Computed values

formula	symmetry	system	functional	ionization potential [eV]	expt.
NaAlSe2	C2/c	(010) surface, 8.8 Å film	HSEsol	6.57	-
tetragonal strontium gallium aluminum selenide (SrGaAlSe4)	No. 125	(100) surface plane, film thickness 3.8 Å	r²SCAN	6.00	-
orthorhombic calcium zirconium oxide (Ca2ZrO4)	No. 55	(010) surface plane, film thickness 14.7 Å	HSEsol	5.86	-
MoTe2	P-6m2	sheet, 2 layers	r²SCAN+rVV10	5.06	MoTe2 (P63/mmc): ionisation energy = 4.9 eV ((0001) face, photoemission)
rhombohedral ordered ZnSe0.6Te0.4	No. 160	(11-20) surface plane, film thickness 6.2 Å	vdW-DF	5.47	-
orthorhombic cadmium telluride (CdTe)	No. 61	(010) surface plane, film thickness 18.4 Å	rVV10	5.37	CdTe (F-43m): ionisation energy = 5.7 eV
monoclinic calcium bismuth fluoride (Ca2BiF)	No. 14	(100) surface plane, film thickness 8.8 Å	HSE06	3.34	-
rhombohedral magnesium nitride (Mg3N2)	No. 167	(11-20) surface plane, film thickness 10.8 Å	sX-LDA	3.37	-
trigonal Mg2Al2S3Te2	No. 164	atomically thin sheet, thickness 1 layer	LDA	5.49	-
Ba2OHI	-	(100)-oriented slab, approximately 12 Å thick, indexed in the ordered unit cell, with Ca on the outermost Ba sites	r²SCAN	5.49	-
orthorhombic indium chromium sulfide (InCrS3)	No. 36	atomically thin sheet, number of layers: 2	HSE06	6.70	-
monoclinic barium silver bismuth sulfide (BaAgBiS3)	No. 11	(001) surface plane, film thickness 8.8 Å	r²SCAN+D3(BJ)-ATM	5.55	-
monoclinic Zr2N2O	No. 12	(100) surface plane, film thickness 15.6 Å	r²SCAN	3.89	-
rhombohedral potassium magnesium cadmium arsenide (KMg2Cd2As3)	No. 166	(11-20) surface plane, film thickness 11.0 Å	r²SCAN	4.52	-
monoclinic Sn3S2Se4	No. 12	atomically thin sheet, number of layers: 2	r²SCAN+D3(BJ)	6.38	-
monoclinic zinc molybdenum fluoride (ZnMoF6)	No. 12	atomically thin sheet, thickness 1 layer	r²SCAN+rVV10	6.58	-